Simulation summary

formula, symmetry, method, result
monoclinic La2Cu2In3, No. 12, r²SCAN, interband contribution to ε2 at 0.5 eV 69; interband contribution to ε2 at 0.75 eV 59; interband contribution to ε2 at 1 eV 46; interband contribution to ε2 at 1.25 eV 34; interband contribution to ε2 at 1.5 eV 31; interband contribution to ε2 at 2 eV 21
monoclinic Tl3Y2NpTe6, No. 12, r2SCAN+rVV10, ΔHf -1.17 eV atom⁻¹